| compound | space group | method | result |
|---|---|---|---|
| GaCrTa | No. 74 | r²SCAN | size of the spin moment per chromium atom with spin-orbit interaction included 2.25 μ_B |
| PuZnKCl₆ | No. 163 | r²SCAN+rVV10 | size of the spin moment per plutonium atom with spin-orbit interaction included 4.55 μ_B; total spin moment (SOC included) 4.86 μB per formula unit |